First-principles data

r²SCAN predicts that LaAgBiSb (P4/nmm) has a density of 8.64 g/cm^3, a cohesion energy of 3.64 eV per atom and a D(EF) of 0.24 per eV per atom.
r2SCAN+rVV10 gives LiV2F7 (C2/c) a formation energy of -3.26 eV per atom.
r²SCAN gives Be4Cl3F5 (P1) a mean atomic volume of 16.2 Å^3/atom.
PBE gives LiCrVF6 (R3) a formation energy of -2.68 eV per atom.
r²SCAN gives KLi2As (R-3m) an ε∞ (r2SCAN) of 5.46.
r²SCAN gives zirconium monotelluride (ZrTe) (P63/mmc) a density of 7.50 g/cm^3, an energy above the lowest-energy combination of other phases of 39 meV atom⁻¹, a cohesion energy of 4.98 eV per atom and a D(EF) of 0.33 per eV per atom.
r²SCAN predicts that Li4RuO5 (I4/m) has a maximum atomic magnetic moment μ_max of 0.92 Bohr magnetons, a saturation magnetic polarisation Js of 0.00 T and an energy of the lowest non-ferromagnetic order relative to the ferromagnetic state of -45 meV per magnetic atom.
PBE predicts that CoBe4Si (F-43m) has a density of 3.99 g/cm^3, an energy above the lowest-energy combination of other phases of 14 meV atom⁻¹, a cohesion energy of 4.28 eV per atom and a D(EF) of 0.29 per eV per atom.